Computed values

Compound	Space group	Case	Method	Remark	Average carrier speed at the Fermi level [×10⁵ m/s]
Ti3Pd5	P4/mmm	r2SCAN structure	LAK	the lattice has imaginary phonons at 295 K in one or more functionals	4.09
SnCu2Te3	Imm2	r2SCAN structure, axes a < c < b	DFT-PBEsol	without dispersion, so weakly bound layers or chains may lie too far apart; it has a gap, or nearly one, in some functional, so may be no metal	4.00
CoTaB2	Pnma	r2SCAN structure, axes b < a < c	DFT (r2SCAN)	-	2.37
Sn2Ni2La	I4/mmm	r2SCAN structure	DFT (r2SCAN)	-	5.31
YNi2B2	C2/c	r2SCAN structure, axes b < c < a	DFT-PBEsol	-	3.65
K3Hg11	Immm	r2SCAN structure, axes a < b < c	LAK	-	6.60
AlBaGeF	P4/nmm	r2SCAN structure	LAK	-	4.78
YPtSn	Pnma	r2SCAN structure, axes b < a < c	DFT (r2SCAN)	-	5.81
OsHfGe	P-62m	r2SCAN structure	DFT-PBEsol	-	5.31
Sn3AuNa2	P63/mmc	r2SCAN structure	hybrid DFT (HSE06)	-	6.30
Mg2BaSi2	I4/mmm	r2SCAN structure	hybrid DFT (HSE06)	-	5.46
Al2NiLu	Cmcm	r2SCAN structure, axes a < c < b	hybrid DFT (HSE06)	-	6.92